DFT results

crystal; system; theory; remark; result
bare Ru(0001) surface; "reaction Ru(EtCp)2 → C14H17Ru* + H* (by C-H scission; Ru(EtCp)2 = bis(ethylcyclopentadienyl)ruthenium) at a full inhibitor layer of benzenethiol (bound by PhSH → C6H5S* + ½ H2; 1.9 per nm²), 1.57 nm² periodic slab, gas held at 10 Pa"; transition-state theory on rev-vdW-DF2//r²SCAN+rVV10; "not checked against measurements; the inhibitors move aside, over an unknown barrier; with estimated vibrations"; "Arrhenius activation energy referenced to the adsorbed state at 250 °C 0.87 eV; base-10 logarithm of the unimolecular rate constant from the adsorbed state in s⁻¹ at 250 °C 4.4; log10(k_−1/s⁻¹) for the reverse step at 250 °C 11.6; log10 of the reaction probability per surface collision at 250 °C -8.3"
bare Mo(110) surface; "reaction C3H9Si* → CH3* + C2H6Si* at a full inhibitor layer of (diethylamino)trimethylsilane (bound by SiMe3(NEt2) → C4H10N* + SiC3H9*; 1.3 per nm²), 1.54 nm² surface unit cell"; optB88-vdW//r²SCAN+rVV10; "r2SCAN+rVV10 missed its lab check on layers' densities and losses; the products may lie far above their lowest places"; ΔE_rxn to the adsorbed products 0.07 eV
bare W(110) surface; "reaction Hf(NMe2)4 → Hf(NMe2)3* + NMe2* (Hf(NMe2)4 = tetrakis(dimethylamido)hafnium) at a full inhibitor layer of benzoic acid (bound by PhCOOH → C7H5O2* + ½ H2; 2.0 per nm²), 1.48 nm² periodic slab, gas held at 10 Pa"; transition-state theory on r²SCAN+rVV10; "not checked against measurements; the inhibitors move aside, over an unknown barrier; with estimated vibrations"; "log10 of the prefactor of the reaction from the adsorbed state in s⁻¹ at 250 °C 8.2; base-10 logarithm of the unimolecular rate constant from the adsorbed state in s⁻¹ at 250 °C -13.0"
bare Co(0001) surface; "reaction CoCp(CO)2 → Co(CO)2* + C5H5* (CoCp(CO)2 = dicarbonyl(cyclopentadienyl)cobalt) at a full inhibitor layer of aniline (bound by aniline → C6H6N* + ½ H2; 2.0 per nm²), less one molecule per cell,, 1.47 nm² surface unit cell"; optB88-vdW//r²SCAN+rVV10; "not checked against measurements; from a constrained structure, not a true saddle; other bonds change too"; "ETS − E(separated reactants) -1.30 eV; activation barrier from the adsorbed state 1.37 eV; transition-state energy difference between the inhibited and uninhibited surfaces (inhibited − uninhibited, each at its best site) 0.77 eV"
amorphous SiO2 surface with an OH density of 4.1 nm⁻²; "reaction [C2H3O2]* + CoCp(CO)2 → [C2H3O2]Co(C5H5)(CO)* + CO (CoCp(CO)2 = dicarbonyl(cyclopentadienyl)cobalt) at a full inhibitor layer of acetic acid (bound by AcOH + OH* → C2H3O2* + H2O; 3.4 per nm²), 1.45 nm² periodic slab, gas held at 10 Pa"; transition-state theory on optB88-vdW//r²SCAN+rVV10; "not checked against measurements; one patch of a glass that a learned potential made; the slab has a lower form; with estimated vibrations"; "−kB d ln k_des/d(1/T) of the gaseous product at 250 °C 0.38 eV; log10 k_des (k_des in s⁻¹) for the gaseous product at 250 °C 11.2"
bare TiN(100); "reaction C2H5* + H2 → C2H6 + H* at a full inhibitor layer of iodoethane (bound by EtI → C2H5* + I*; 1.7 per nm²), 1.78 nm² cell"; optB88-vdW//r²SCAN+rVV10; r2SCAN+rVV10 missed its lab check on layers' densities and losses; "activation barrier from the adsorbed state 0.74 eV; ETS − E(separated reactants) 0.50 eV; energy of the adsorbed products relative to the separated reactants -0.52 eV; reaction energy to the fully separated products, referenced to the separated reactants 0.03 eV; energy of desorption of the volatile product 0.54 eV"
amorphous HfO2 with 6.7 OH per nm², carrying the product of O-H* + Ru(cymene)(chd) → O-Ru(cymene)(chd·H)*; reaction Ru(cymene)(chd·H)* + H2 → RuH(cymene)* + chd·H2, 1.19 nm² cell, gas at 10 Pa; transition-state theory on HSE06-D3(BJ)//r²SCAN+rVV10; "not checked against measurements; a lower path may exist; an unconfirmed saddle; one patch of a glass that a learned potential made; with estimated vibrations"; "log10 of the net turnover frequency in s⁻¹ at 150 °C, neglecting competing reactions -10.3; log10 of the net turnover frequency in s⁻¹ at 250 °C, neglecting competing reactions -7.5; log10 of the net turnover frequency in s⁻¹ at 350 °C, neglecting competing reactions -5.6; log10 of the net turnover frequency in s⁻¹ at 450 °C, neglecting competing reactions -4.5"
bare Cu(111) surface; "reaction SiMe2Cl2 → C2H5Cl2Si* + H* (by C-H scission; SiMe2Cl2 = dichlorodimethylsilane), 0.88 nm² surface unit cell"; r²SCAN+rVV10; -; "dTS(C–H) of the bond cleaved in the reaction 1.64 angstrom; lower bound for the imaginary normal-mode frequency of the first-order saddle point 1057 1/cm"